| compound | symmetry | system | method | remark | result | measured |
|---|---|---|---|---|---|---|
| Ta | Fm-3m | - | PBEsol | - | crystal density 16.49 g/cm3; avg. NN distance rNN 2.954 Å; unit-cell edge length a 4.177 Å; average Ta-site bond length (12 nearest neighbors) 2.954 Å | Ta (cubic, Im-3m): density = 16.6 g/cm³ |
| monoclinic In3AlGaN2P3 | Cm, monoclinic | in the In3AlGaN2As3 lattice | PBE | - | avg. NN distance rNN 2.227 Å; average P-site bond length (4 nearest neighbors) 2.541 Å | - |
| tetragonal ordered PbZr0.5Ti0.5O3 | P4mm, tetragonal | - | HSE06 | - | calculated min. direct gap 3.820 eV | - |
| δ-titanium(II) hydride | - | uniaxial strain ∥ [111]: +2.4%, transverse dimensions constant | PBEsol | - | frequency of the lowest Γ-point optical mode (negative values denote imaginary frequencies) 1079 cm⁻¹ | - |
| LiAg2Sb | Fm-3m | - | WC | - | D(E) averaged from about 0.2 eV below to about 0.2 eV above EF 0.120 states/eV per atom | - |
| monoclinic ordered Ga0.75In0.25N | Cm, monoclinic | - | MACE-MPA-0 (machine-learned potential) | - | volume per atom 13 A^3/atom | - |
| CdHgS2 | R3m | +1% uniaxial strain along [11-20] | r2SCAN+D4 | - | frequency of the lowest Γ-point optical mode (negative values denote imaginary frequencies) 27.59 cm⁻¹ | - |
| trigonal elemental sulfur (S) | P3121, trigonal | (0001) plane strained biaxially by +2.25%, remaining dimensions unchanged | revPBE+D3 | - | calculated bandgap energy 1.9 eV | unstrained S (native sulfur, Fddd): band gap = 2.6 eV (approximate) |
| Y2TaNbO8 | P2 | +1.5% uniaxial strain along [010] | PBE | - | unit-cell edge length a 5.128 Å; lattice parameter b 5.591 Å; lattice constant c 5.317 Å; crystal density 6.350 g/cm3; avg. NN distance rNN 1.984 Å; d_min(Nb–first shell) 1.864 Å | - |
| CdMg4O5 | I-4m2 | - | PBEsol | - | unit-cell edge length a 3.298 Å; lattice constant c 23.37 Å; crystal density 3.783 g/cm3; avg. NN distance rNN 2.001 Å; d_min(Cd–first shell) 2.187 Å; longest Cd bond length in the first coordination shell 2.187 Å | - |
| Eu3Sb5O12 | I-43m | - | PBEsol | - | net spin moment 0.9 μB per atom | - |
| hexagonal V2WN3 | P-62c, hexagonal | - | PBE | doubtful | D(E) averaged from about 0.4 eV below to about 0.4 eV above EF 0.373 states/eV per atom | - |